Simulation summary

MoO3 (molybdic oxide), nanosheet by DFT-PBEsol → a-axis length 3.678 Å, unit-cell edge length b 3.855 Å, average distance from each atom to its closest neighbor 1.761 Å, separation of the outermost nuclei along the surface normal 6.271 Å, shortest Mo–neighbor distance in the first coordination shell 1.673 Å
BiCuBr2I2 (No. 10), at p = 1.5 GPa by PBE+D3(BJ) → a-axis length 6.295 Å, unit-cell edge length b 4.020 Å, c-axis length 7.098 Å, crystal density 6.351 g/cm³, average distance from each atom to its closest neighbor 2.821 Å
Pb2BaAs2O8 (No. 1) by DFT-PBEsol → a-axis length 5.605 Å, unit-cell edge length b 5.768 Å, c-axis length 7.616 Å, crystal density 6.947 g/cm³, average distance from each atom to its closest neighbor 1.886 Å, shortest Pb–neighbor distance in the first coordination shell 2.322 Å
Al2In3Sc2N7 (No. 160), +1.5% strain applied along the [0001] axis by DFT (r2SCAN) → a-axis length 3.147 Å, c-axis length 54.79 Å, crystal density 6.218 g/cm³, average distance from each atom to its closest neighbor 2.203 Å, shortest Al–neighbor distance in the first coordination shell 2.129 Å, distance from aluminum to the furthest atom in its first coordination sphere 2.145 Å
Mo3WS8 (No. 187), -1% (0001) biaxial strain by PBE+D3(BJ) → a-axis length 3.118 Å, c-axis length 24.25 Å, crystal density 5.922 g/cm³, average distance from each atom to its closest neighbor 2.394 Å, shortest S–neighbor distance in the first coordination shell 2.392 Å, distance from sulfur to the furthest atom in its first coordination sphere 2.400 Å
NiPtFe3 (No. 99), +2.4% strain applied along the [001] axis by DFT-PBEsol → a-axis length 2.632 Å, c-axis length 17.45 Å, crystal density 11.58 g/cm³, average distance from each atom to its closest neighbor 2.506 Å, shortest Pt–neighbor distance in the first coordination shell 2.632 Å, distance from platinum to the furthest atom in its first coordination sphere 2.675 Å
MoW2S4Se2 (No. 156), +1% strain applied along the [0001] axis by PBE+D3(BJ) → a-axis length 3.196 Å, c-axis length 18.60 Å, crystal density 7.568 g/cm³, average distance from each atom to its closest neighbor 2.436 Å, shortest Se–neighbor distance in the first coordination shell 2.528 Å, distance from selenium to the furthest atom in its first coordination sphere 2.529 Å
TiZr2HfN4 (No. 44), -0.75% (001) biaxial strain by DFT-PBE → a-axis length 3.105 Å, unit-cell edge length b 10.73 Å, c-axis length 5.432 Å, crystal density 8.532 g/cm³, average distance from each atom to its closest neighbor 2.224 Å, shortest Ti–neighbor distance in the first coordination shell 2.202 Å
WTiO5 (No. 31), -0.75% (100) biaxial strain by DFT-PBE → a-axis length 3.830 Å, unit-cell edge length b 3.889 Å, c-axis length 12.60 Å, crystal density 5.518 g/cm³, average distance from each atom to its closest neighbor 1.817 Å, shortest W–neighbor distance in the first coordination shell 1.778 Å
Co2TmSi2 (No. 139) by DFT-PBE → a-axis length 3.861 Å, c-axis length 9.789 Å, crystal density 7.807 g/cm³, average distance from each atom to its closest neighbor 2.415 Å
NbTa4N5 (No. 38) by DFT-PBEsol → a-axis length 2.868 Å, unit-cell edge length b 2.925 Å, c-axis length 25.34 Å, crystal density 13.85 g/cm³, average distance from each atom to its closest neighbor 2.211 Å, shortest Nb–neighbor distance in the first coordination shell 2.221 Å
NiTi5BSi2 (No. 38), +2% (001) biaxial strain by DFT-PBEsol → a-axis length 3.392 Å, unit-cell edge length b 11.49 Å, c-axis length 6.372 Å, crystal density 4.881 g/cm³, average distance from each atom to its closest neighbor 2.399 Å, shortest B–neighbor distance in the first coordination shell 2.130 Å